r2SCAN meta-GGA predicts that the (001) surface of Ag₁₂Ge₆OS₁₂ (P1, No. 1) has a surface energy of 0.3 J/m².

r2SCAN meta-GGA predicts that the (131) surface of MnCo₂Si₃ (Cmmm, No. 65) has a surface energy of 1.3 J/m².

r²SCAN+rVV10 gives the (0001) surface of In₂SbSe₂ (P3̄m1, No. 164) a surface energy of 0.1 J/m².

r2SCAN meta-GGA gives the (201) surface of LiBa3Cu2Se2SF3 (Pmmn) a surface energy of 0.5 J/m².

r2SCAN meta-GGA predicts that the (112̄0) surface of GaAlTe₂ (R3m, No. 160) has a surface energy of 0.6 J/m².

r2SCAN meta-GGA gives the (010) surface of La₂InAlO₆ (P2₁/c, No. 14) a surface energy of 1.3 J/m².

r2SCAN meta-GGA gives the (201̄) surface of Y₇Ga₁₆Sb (Cm, No. 8) a surface energy of 0.9 J/m².

r2SCAN meta-GGA gives the (0001) surface of W₄Pt₂C₃ (P6₃/mmc, No. 194) a surface energy of 1.9 J/m².